{"formula": "nitrided SiO2 film on the Si(001) substrate", "case": "Si atom (bonded to 1 H at 1.52 Å, 1 O at 1.65 Å and 2 Si at 2.33 to 2.34 Å; bonded to the added H; 1.3 Å into the Si from the interface) at a regular Si-Si bond with added H and OH (charge 0; 1.0 Å into the Si from the interface) in a stack", "xc": "HSE06 ΔSCF", "remark": "atoms' shifts narrowly missed their lab check; one small model of the interface; the frozen core made Si's shifts 12% too large in test molecules", "Si 2p core-level shift relative to the mean binding energy inside defect-free Si [eV]": 1.21}
{"formula": "SiO2 on Si0.75Ge0.25(001) strained to Si", "case": "Si atom (bonded to 3 Si at 2.35 to 2.43 Å; 2.0 Å from the defect's centre; 6.6 Å into the Si0.75Ge0.25 from the interface) at a Ge vacancy (charge -1; spin moment 1 μB; 7.7 Å into the Si0.75Ge0.25 from the interface) in a stack", "xc": "PBEsol ΔSCF on HSE06 geometries", "remark": "atoms' shifts narrowly missed their lab check; one small model of the interface; the alloy is an ordered stand-in; the mean of any spin-split line; the frozen core made Si's shifts 12% too large in test molecules", "ΔBE (Si 2p, same atom, with defect minus without) [eV]": -0.54}
{"formula": "SiO2-covered 4H-SiC(11-20)", "case": "Si atom (bonded to 4 O at 1.58 to 1.62 Å; 3.8 Å from the defect's centre; 3.3 Å into the amorphous SiO2 from the other interface) at interstitial C (charge +2; 3.9 Å into the amorphous SiO2 from the interface) in a stack", "xc": "HSE06 ΔSCF", "remark": "atoms' shifts narrowly missed their lab check; one small model of the interface; includes a wider rearrangement of the stack; not converged with the cell's size; the frozen core made Si's shifts 12% too large in test molecules; includes this model's interface dipole", "Si 2p XPS chemical shift from the mean binding energy in the defect-free 4H-SiC interior [eV]": 2.59}
{"formula": "Si2N2O/Si(001)", "case": "Si atom (bonded to 3 N at 1.67 to 1.74 Å and 1 O at 1.87 Å; 1.9 Å from the defect's centre; 2.1 Å into the amorphous Si2N2O from the interface) at an N vacancy (charge +1; 2.7 Å into the amorphous Si2N2O from the interface) in a stack", "xc": "r2SCAN ΔSCF on HSE06 geometries", "remark": "atoms' shifts narrowly missed their lab check; one small model of the interface; atoms move off their sites; the frozen core made Si's shifts 12% too large in test molecules; includes this model's interface dipole", "Si 2p core-level shift relative to the mean binding energy inside defect-free Si [eV]": 3.80}
{"formula": "amorphous SiO2 capped with amorphous HfO2", "case": "Si atom (bonded to 1 H at 1.47 Å and 3 O at 1.60 to 1.64 Å; bonded to the added H; 1.3 Å into the amorphous SiO2 from the interface) at an O vacancy with added 2 H (charge 0; 0.6 Å into the amorphous HfO2 from the interface) in a stack", "xc": "HSE06 ΔSCF", "remark": "atoms' shifts narrowly missed their lab check; one small model of the interface; includes a wider rearrangement of the stack; the frozen core made Si's shifts 12% too large in test molecules", "ΔBE (Si 2p, same atom, with defect minus without) [eV]": 0.10}
{"formula": "HZO", "sg": "Pc, No. 7", "case": "Sc_{Hf}–Si_{Hf}, polar orthorhombic phase, Hf and Zr in alternate (001) planes, charge -1, atom: Si with 4 O at 1.65 to 1.69 Å, part of the defect", "xc": "r2SCAN ΔSCF", "remark": "such values missed their lab check; the frozen core may make Si's shifts 10 to 20% too large", "Si 2p core-level shift with respect to Si_Hf in the 0 charge state [eV]": -0.25, "initial-state Si 2p binding-energy shift with respect to the Si_Hf defect with charge 0 [eV]": -0.14, "final-state relaxation contribution to the Si 2p BE shift (reference: Si on the Hf sublattice at charge 0) [eV]": -0.11}
{"formula": "HfO2/SiO2 on strained Si0.75Ge0.25(001) lattice-matched in plane to Si", "case": "Si atom (bonded to 1 H at 1.48 Å, 2 Si at 2.32 to 2.33 Å and 1 Ge at 2.38 Å; bonded to the added H; 1.6 Å into the Si0.75Ge0.25 from the Si0.75Ge0.25/SiO2 interface at the channel's upper face) at a Si vacancy with added 2 H (charge -1; spin moment 1 μB; 2.5 Å into the Si0.75Ge0.25 from the Si0.75Ge0.25/SiO2 interface at the channel's upper face) in a stack", "xc": "r2SCAN ΔSCF on HSE06 geometries", "remark": "atoms' shifts narrowly missed their lab check; one small model of the interface; the alloy is an ordered stand-in; the mean of any spin-split line; the frozen core made Si's shifts 12% too large in test molecules", "Si 2p binding energy shift referenced to the average in the interior of defect-free Si0.75Ge0.25 [eV]": -0.40}
{"formula": "polar-oriented Al0.25Ga0.75N with Si3N4 overlayers", "case": "Si atom (bonded to 4 N at 1.66 to 1.86 Å; 3.1 Å from the defect's centre; 3.2 Å into the amorphous Si3N4 from the interface at the metal face (0001) of Al0.25Ga0.75N) at an N vacancy (charge +3; 5.3 Å into the amorphous Si3N4 from the interface at the N face (000-1) of Al0.25Ga0.75N) in a stack", "xc": "r2SCAN ΔSCF on HSE06 geometries", "remark": "atoms' shifts narrowly missed their lab check; one small model of the interface; includes a wider rearrangement of the stack; atoms move off their sites; the frozen core made Si's shifts 12% too large in test molecules", "ΔBE(Si 2p) vs. the interior mean of defect-free amorphous Si3N4 [eV]": 1.50}
{"formula": "a-SiO2/a-InGaZnO4 stack (model 2)", "case": "Si atom (bonded to 4 O at 1.61 to 1.64 Å; 6.1 Å from the defect's centre; 1.1 Å into the amorphous SiO2 from the interface) at an O vacancy with added H (charge +3; 0.6 Å into the amorphous InGaZnO4 from the interface) in a stack", "xc": "PBEsol ΔSCF on HSE06 geometries", "remark": "atoms' shifts narrowly missed their lab check; one small model of the interface; includes a wider rearrangement of the stack; atoms move off their sites; the passivant doesn't stay bonded at the defect; the frozen core made Si's shifts 12% too large in test molecules", "ΔBE(Si 2p) vs. the interior mean of defect-free amorphous SiO2 [eV]": 0.55, "Si 2p initial-state shift with respect to the average binding energy in the interior of the amorphous SiO2 without the defect [eV]": 0.79, "screening contribution to the Si 2p binding-energy shift with respect to the average inside the a-SiO2 without the defect [eV]": -0.24}
{"formula": "4H-SiC", "sg": "P63mc", "case": "N on C's site next to O on C's site, 4H polytype, charge -1, on the C site with 4 Si at 1.89 Å and the C site with 4 Si at 1.88 to 1.90 Å, atom: Si with 1 O at 1.64 Å, 2 C at 1.87 to 1.89 Å and 2 Si at 2.34 to 2.64 Å, 1.6 Å from the defect", "xc": "r2SCAN ΔSCF", "remark": "such values missed their lab check; the frozen core may make Si's shifts 10 to 20% too large", "Si 2p core-level shift relative to the same site in the perfect crystal [eV]": -0.83, "ΔE_B(Si 2p) relative to the perfect-crystal Si site average [eV]": -0.85, "initial-state component of the silicon 2p XPS chemical shift, referenced to the same crystallographic site in the defect-free host [eV]": -0.65, "final-state contribution to the Si 2p core-level shift relative to the same site in the perfect crystal [eV]": -0.18}
{"formula": "interface model of orthorhombic Hf0.5Zr0.5O2(100) on a-SiO2", "case": "Si atom (bonded to 4 O at 1.58 to 1.69 Å; 3.2 Å from the defect's centre; 1.0 Å into the amorphous SiO2 from the interface) at an O vacancy with added Cl (charge +3; 0.5 Å into the amorphous SiO2 from the interface) in a stack", "xc": "r2SCAN ΔSCF on HSE06 geometries", "remark": "atoms' shifts narrowly missed their lab check; one small model of the interface; the alloy is an ordered stand-in; the frozen core made Si's shifts 12% too large in test molecules", "ΔBE(Si 2p) vs. the interior mean of defect-free amorphous SiO2 [eV]": 1.02}
{"formula": "zircon-type ZrSiO4", "case": "F_{O}–V_{Zr}, charge -1, atom: Si with 3 O at 1.60 to 1.61 Å and 1 F at 1.62 Å, 1.6 Å from the defect", "xc": "PBEsol ΔSCF on r2SCAN geometries", "remark": "such values missed their lab check; the frozen core may make Si's shifts 10 to 20% too large", "change in silicon 2p binding energy from its perfect-crystal value [eV]": 0.45}
{"formula": "Si4O5N2/Si(001)", "case": "Si atom (bonded to 3 Si at 2.37 to 2.44 Å; 3.2 Å from the defect's centre; 0.8 Å into the Si from the interface) at an O vacancy with added H (charge -1; 2.1 Å into the amorphous Si4O5N2 from the interface) in a stack", "xc": "PBEsol ΔSCF on HSE06 geometries", "remark": "atoms' shifts narrowly missed their lab check; one small model of the interface; the frozen core made Si's shifts 12% too large in test molecules", "ΔBE (Si 2p, same atom, with defect minus without) [eV]": -2.08, "Si 2p chemical shift due to initial-state effects, relative to the same atom in the defect-free system [eV]": -1.73, "contribution of final-state screening to the silicon 2p XPS shift compared with the same atom without the defect [eV]": -0.35}
{"formula": "polar-oriented GaN with SiO2 overlayers", "case": "Si atom (bonded to 4 O at 1.57 to 2.04 Å; 4.3 Å from the defect's centre; 2.5 Å into the amorphous SiO2 from the interface at the Ga face (0001) of GaN) at an O vacancy with added H (charge +3; 1.6 Å into the amorphous SiO2 from the interface at the Ga face (0001) of GaN) in a stack", "xc": "HSE06 ΔSCF", "remark": "atoms' shifts narrowly missed their lab check; one small model of the interface; atoms move off their sites; the passivant doesn't stay bonded at the defect; the frozen core made Si's shifts 12% too large in test molecules", "ΔBE(Si 2p) vs. the interior mean of defect-free amorphous SiO2 [eV]": 1.94}
{"formula": "wurtzite GaN", "sg": "P63mc", "case": "Ca on Ga's site next to Si on Ga's site, charge 0, atom: Si with 4 N at 1.72 to 1.80 Å, part of the defect", "xc": "PBEsol ΔSCF on r2SCAN geometries", "remark": "such values missed their lab check; the frozen core may make Si's shifts 10 to 20% too large", "Si 2p core-level shift with respect to Si_Ga in the +1 charge state [eV]": -0.56}
{"formula": "SiO2/Si3N4 stack", "case": "Si atom (bonded to 1 O at 1.79 Å and 4 N at 1.79 to 2.00 Å; bonded to the added O; 3.2 Å into the amorphous Si3N4 from the interface) at interstitial O (charge -2; 2.6 Å into the amorphous Si3N4 from the interface) in a stack", "xc": "HSE06 ΔSCF", "remark": "atoms' shifts narrowly missed their lab check; one small model of the interface; the frozen core made Si's shifts 12% too large in test molecules", "ΔBE(Si 2p) vs. the interior mean of defect-free amorphous Si3N4 [eV]": -0.63}
{"formula": "HfO2/Si(001)", "case": "Si atom (bonded to 1 O at 1.60 Å, 1 F at 1.67 Å and 2 Si at 2.33 to 2.36 Å; bonded to the added F; 0.5 Å into the Si from the interface) at an O vacancy with added F (charge +1; 0.5 Å into the amorphous HfO2 from the interface) in a stack", "xc": "r2SCAN ΔSCF on HSE06 geometries", "remark": "atoms' shifts narrowly missed their lab check; one small model of the interface; the frozen core made Si's shifts 12% too large in test molecules", "ΔBE (Si 2p, same atom, with defect minus without) [eV]": 0.27}